Q: What does PBEsol give for ZrFeNi3Pd (R3m)?
A: The magnetic moment is 0.62 Bohr magnetons per atom.

Task: estimate the HSE06 result for the (110) face of Hf2CrIn (P4/mmm) (film 6.9 angstroms in thickness) (remark: doubtful).
Answer: magnetic moment 0.50 Bohr magnetons per atom

Task: estimate the r2SCAN+rVV10 result for melilite-type Ba2CuGe2O7.
Answer: magnetic moment 0.08 Bohr magnetons per atom

Q: What does r2SCAN give for the (100) surface of YFePdSi2 (I-4m2) (11.8 Å film) (remark: doubtful)?
A: The magnetic moment is 0.01 Bohr magnetons per atom.

Q: What does r2SCAN give for Mn6Fe6Pt2CoNi (I4mm)?
A: The magnetic moment is 2.69 Bohr magnetons per atom.

Task: estimate the r2SCAN+SOC result for the (110) surface of UAs (Pm-3m) (9.8 Å film).
Answer: magnetic moment 1.44 Bohr magnetons per atom

Task: estimate the PBEsol result for the (101) face of IrCo4 (I4/mmm) (film 7.6 angstroms in thickness).
Answer: magnetic moment 1.37 Bohr magnetons per atom

Task: estimate the HSE06 result for the (10-10) face of Pd5Ni (R32) (film 6.7 angstroms in thickness).
Answer: magnetic moment 0.48 Bohr magnetons per atom

Task: estimate the r2SCAN result for Co2Cu5 (Immm).
Answer: magnetic moment 0.54 Bohr magnetons per atom

Q: What does PBEsol give for the (100) surface of MgPt2Ni (I4/mmm) (7.8 Å film)?
A: The magnetic moment is 0.20 Bohr magnetons per atom.

Task: estimate the BEEF-vdW result for the (110) surface of MnCu2Ga (Fm-3m) (8.3 Å film).
Answer: magnetic moment 0.96 Bohr magnetons per atom

Task: estimate the HSE06 result for a (100) film of FeIr2Rh (about 8 Å thick ({110} on the underlying tetragonal axes)).
Answer: magnetic moment 1.17 Bohr magnetons per atom

Q: What does r2SCAN+D3(BJ)+SOC give for VPtSe3Te (Pm)?
A: The magnetic moment is 0.17 Bohr magnetons per atom.

Task: estimate the PBEsol result for a two-dimensional (2D) nanosheet of CdCl2-type CoCl2 (3 ML).
Answer: magnetic moment 1.00 Bohr magnetons per atom

Q: What does HSE06 give for Rh2MoWO10 (Pmm2) (remark: doubtful)?
A: The magnetic moment is 0.18 Bohr magnetons per atom.

Q: What does r2SCAN give for VIr2Te4Se2 (Cm)?
A: The magnetic moment is 0.22 Bohr magnetons per atom.

Task: estimate the PBEsol+U+SOC result for TmSb (Fm-3m).
Answer: magnetic moment 0.85 Bohr magnetons per atom

Q: What does r2SCAN+SOC give for Sc2FeRuCo4C2 (I4/mmm)?
A: The magnetic moment is 0.41 Bohr magnetons per atom.

Q: What does PBEsol+SOC give for Fe2Mo (P63/mmc) (remark: doubtful)?
A: The magnetic moment is 0.39 Bohr magnetons per atom.

Task: estimate the r2SCAN result for the (100) face of CoMnS3 (P21/m) (film 17.0 angstroms in thickness).
Answer: magnetic moment 0.80 Bohr magnetons per atom

Task: estimate the PBEsol result for the (100) face of CaMnRuGe2 (I-4m2) (film 6.0 angstroms in thickness).
Answer: magnetic moment 0.63 Bohr magnetons per atom

Task: estimate the r2SCAN+rVV10 result for the (010) face of LiCrGe2O6 (C2/c) (film 8.5 angstroms in thickness).
Answer: magnetic moment 0.30 Bohr magnetons per atom

Q: What does HSE06 give for the (001) face of Mn3P (Cmcm) (film 3.4 angstroms in thickness) (remark: not the ground state)?
A: The magnetic moment is 3.20 Bohr magnetons per atom.

Q: What does r2SCAN+D3(BJ) give for V2TaMoS8 (Imm2)?
A: The magnetic moment is 0.17 Bohr magnetons per atom.

Q: What does PBEsol give for the (0001) face of La3Co3Bi (P63/m) (film 4.2 angstroms in thickness)?
A: The magnetic moment is 0.00 Bohr magnetons per atom.

Task: estimate the OFR2 result for Fe2Ga2S5 (P-3m1) (remark: not the ground state).
Answer: magnetic moment 0.86 Bohr magnetons per atom

Q: What does WC give for the (010) face of Co5NiGa6 (Cmmm) (film 12.0 angstroms in thickness)?
A: The magnetic moment is 0.00 Bohr magnetons per atom.

Task: estimate the LDA result for the (110) face of Pt4Ni4Ga (I4/mmm) (film 11.1 angstroms in thickness).
Answer: magnetic moment 0.16 Bohr magnetons per atom

Task: estimate the r2SCAN result for the (101) face of Sr3Co2O4Cl2 (I4/mmm) (film 11.4 angstroms in thickness).
Answer: magnetic moment 0.46 Bohr magnetons per atom

Q: What does r2SCAN+SOC give for a (0001) slab of MnIr2Al4 (thickness ≈ 13 Å, indices referred to the ordered cell, Ga substituted for the outermost Al)?
A: The magnetic moment is 0.46 Bohr magnetons per atom.

Task: estimate the HSE06 result for the (11-20) face of NaCeSe2 (R-3m) (film 12.7 angstroms in thickness).
Answer: magnetic moment 0.25 Bohr magnetons per atom

Task: estimate the MVS result for CeAgCd2 (Fm-3m).
Answer: magnetic moment 0.20 Bohr magnetons per atom